Calculations on monoclinic AlAs₃Ga₃N (Cm, No. 8) with PBE+D3(BJ) (remark: doubtful) yield an average DOS within approximately ±0.2 eV of the Fermi level of 0.046 states/eV per atom. With TPSS, we obtain for rhombohedral B₃InP₄ (R3m, No. 160) an average DOS within approximately ±0.2 eV of the Fermi level of 0.199 states/eV per atom. With TPSS, we obtain for cubic nickel aluminum carbide Ni₃AlC (Pm-3m, No. 221) (remark: doubtful: the average over energy may be far from the value at the Fermi level itself, and can even change the other way) an average DOS within approximately ±0.2 eV of the Fermi level of 0.404 states/eV per atom. Calculations on VMoO5 (I4mm) (on the lattice of HfMoO5) with DFT (PBEsol) yield an average DOS within approximately ±0.2 eV of the Fermi level of 0.372 states/eV per atom. With BLYP, we obtain for A15 Ta3Si (Pm-3n) an average DOS within approximately ±0.2 eV of the Fermi level of 1.181 states/eV per atom. Calculations on Nb3Sn (Pm-3n) (on the lattice of Nb3Ge) with DFT (PBE) yield an average DOS within approximately ±0.2 eV of the Fermi level of 1.372 states/eV per atom. Calculations on monoclinic Ge₃Pb₄Si (Pm, No. 6) with SCAN yield an average DOS within approximately ±0.2 eV of the Fermi level of 0.316 states/eV per atom. Calculations on rhombohedral C₃Ge₂ (R3m, No. 160) (constrained to the Si₂C₃ lattice) with DFT (LDA) yield an average DOS within approximately ±0.2 eV of the Fermi level of 0.129 states/eV per atom. With DFT (LDA), we obtain for hexagonal molybdenum bismuth iodide MoBiI (P-6m2, No. 187) an average DOS within approximately ±0.2 eV of the Fermi level of 1.173 states/eV per atom. With RPBE, we obtain for a sheet of NbPbPCl (remark: doubtful) an average DOS within approximately ±0.2 eV of the Fermi level of 0.321 states/eV per atom. Calculations on Ti2TaAl3 (P4/mmm) with DFT (LDA) yield an average DOS within approximately ±0.2 eV of the Fermi level of 0.695 states/eV per atom. With DFT (PBEsol), we obtain for tetragonal Tl-Ga-Bi compound TlGaBi₂ (P4/mmm, No. 123) (uniaxially strained by -0.8% along [100]) an average DOS within approximately ±0.2 eV of the Fermi level of 0.452 states/eV per atom, a ΔE vs. the undeformed cell of -0.274 meV per atom and a uniaxial stress σ (positive in tension) of 0.184 GPa. Calculations on orthorhombic copper aluminum germanide Cu₆AlGe (Pmm2, No. 25) (biaxial ε∥ = +2%, (100) plane) with DFT (r2SCAN) yield an average DOS within approximately ±0.2 eV of the Fermi level of 0.278 states/eV per atom, a ΔE vs. the undeformed cell of 7.448 meV per atom and a mean in-plane stress (negative in compression) of 4.642 GPa. Calculations on ZrGeSb (P4/nmm) (+4.5% shear strain between [100] and [001]) with DFT (PBE) yield an average DOS within approximately ±0.2 eV of the Fermi level of 0.370 states/eV per atom, a ΔE vs. the undeformed cell of 9.701 meV per atom and a τ of 3.195 GPa. With DFT (LDA), we obtain for bismuth-I (+4.5% shear deformation between [1-100] and [0001]) (remark: doubtful: the k-mesh, or the interpolation on it, may be too coarse) an average DOS within approximately ±0.2 eV of the Fermi level of 0.069 states/eV per atom. Calculations on cubic HfNbO₆PbSr (F-43m, No. 216) with WC yield an average DOS within approximately ±0.2 eV of the Fermi level of 0.333 states/eV per atom. Calculations on tetragonal Mn-Fe-Co compound Mn₂FeCo (P4mm, No. 99) (biaxial ε∥ = +0.75%, (110) plane) with DFT (PBE) yield an average DOS within approximately ±0.2 eV of the Fermi level of 0.929 states/eV per atom, a mean Fermi speed of 1.926 10⁵ m/s, a near-EF spin polarization of 55.28 %, a largest on-site spin moment of 2.637 μ_B, a ΔE vs. the undeformed cell of 1.262 meV per atom and a mean in-plane stress (negative in compression) of 2.631 GPa. Calculations on beta-brass (CuZn) (Pm-3m) with revPBE yield an average DOS within approximately ±0.2 eV of the Fermi level of 0.251 states/eV per atom and a mean Fermi speed of 12.81 10⁵ m/s. Calculations on trigonal MoS₃SeTa (P3m1, No. 156) (biaxial ε∥ = +2%, (0001) plane) with DFT (r2SCAN) yield an average DOS within approximately ±0.2 eV of the Fermi level of 0.406 states/eV per atom. Calculations on layered perovskite distrontium ruthenate (I4/mmm, No. 139) (biaxial ε∥ = -3%, (001) plane) with DFT (PBEsol) yield an average DOS within approximately ±0.2 eV of the Fermi level of 0.375 states/eV per atom, a ΔE vs. the undeformed cell of 31.73 meV per atom and a mean in-plane stress (negative in compression) of -13.72 GPa. Calculations on orthorhombic titanium vanadium silicide TiVSi₄ (F222, No. 22) (biaxial ε∥ = +1%, (100) plane) with DFT (r2SCAN) yield an average DOS within approximately ±0.2 eV of the Fermi level of 0.329 states/eV per atom, a ΔE vs. the undeformed cell of 3.332 meV per atom and a mean in-plane stress (negative in compression) of 3.965 GPa. Calculations on tetragonal titanium niobium oxide TiNbO₄ (P-4m2, No. 115) with DFT (PBEsol) yield an average DOS within approximately ±0.2 eV of the Fermi level of 0.701 states/eV per atom, a near-EF spin polarization of 84.12 % and a largest on-site spin moment of 0.355 μ_B. With DFT (r2SCAN), we obtain for orthorhombic W-Re compound W₃Re (Immm, No. 71) an average DOS within approximately ±0.2 eV of the Fermi level of 0.586 states/eV per atom and a mean Fermi speed of 6.466 10⁵ m/s. With r2SCAN+D3(BJ), we obtain for orthorhombic AlBNSb (Pmc2₁, No. 26) an average DOS within approximately ±0.2 eV of the Fermi level of 0.099 states/eV per atom.